Calculations on MnGaGe (space group P4/nmm, #129) with DFT (r2SCAN) yield a pressure coefficient of the highest-frequency mode of 4.7 cm-1/GPa, a mode gamma of the highest-energy phonon of 1.41, a lowest mode Grüneisen constant from 50 cm-1 upwards of 1.2 and a B of 75 GPa.
Calculations on Gd₅Mo₂O₁₂ (space group P1, #1) with r2SCAN+U and HSE06 (remark: signs depend on the cell's orientation) yield a piezoelectric constant e31 of 0.11 C/m2, a piezoelectric constant e32 of 0.02 C/m2, a piezoelectric constant e33 of -0.05 C/m2, a piezoelectric constant e34 of 0.01 C/m2, a piezoelectric constant e35 of 0.01 C/m2 and a piezoelectric constant e36 of -0.01 C/m2.
With DFT (r2SCAN), we obtain for KPrO2 (space group R-3m) (at 300 K) a wavenumber below which vibrational modes carry 50% of the heat current of 77 cm^-1 and a wavenumber below which vibrational modes carry 90% of the heat current of 160 cm^-1.
With r2SCAN+rVV10 and r2SCAN, we obtain for Mg₂Ga₂Te₂S₃ (space group P3̄m1, #164) a ν of the strongest IR band of 234 cm^-1, an intensity of the strongest IR band of 1418 km/mol, a total infrared intensity of 3284 km/mol and a highest LO frequency of the IR-active modes of 445 cm^-1.
With r2SCAN+rVV10, we obtain for YBiOS2 (space group P4/nmm) (at 600 K) a wavenumber below which vibrational modes carry 50% of the heat current of 84 cm^-1 and a wavenumber below which vibrational modes carry 90% of the heat current of 424 cm^-1.
With r2SCAN+U, we obtain for AlWO₄ (space group C2/m, #12) an optical permittivity ε_opt of 5.32, a vibrational part of the static dielectric constant of 14.8, an optical index n of 2.31, a linear birefringence of 0.697, a sub-gap reflectivity R of 0.156 and a high-frequency polarizability α∞ of 8.38 Å³ per formula unit.
Calculations on FeRuO4 (space group I41md) (at 300 K) with r2SCAN+U yield a κL of 15 W/m·K, an isotope-pure lattice thermal conductivity (LTC) of 15 W/m·K, a lattice thermal conductivity of a polycrystal with 100 nm grains of 9.1 W/m·K, a thermal diffusivity of the lattice of 5.1 mm²/s, a heat capacity at constant volume (Cv) of 2.95 MJ/(m³ K) and a heat-capacity-weighted anharmonic phonon linewidth as a percentage of frequency of 1.7.
Calculations on Cu₂CdSiTe₂S₂ (space group Fmm2, #42) (absolute temperature 300 K) with DFT (r2SCAN) yield a wavenumber below which vibrational modes carry 50% of the heat current of 29 cm^-1 and a wavenumber below which vibrational modes carry 90% of the heat current of 61 cm^-1.